In2SiSTe2 (space group #42); PET-OMAD-S (machine-learned potential) (remark: doubtful); highest zone-centre vibration of the computed cell 363.7 cm⁻¹
InSeS2 (space group #1); r2SCAN+D3(BJ); highest zone-centre vibration of the computed cell 364.5 cm⁻¹; energy of mixing from InSe3 and InS3 in the P1 structure -1.742 meV/atom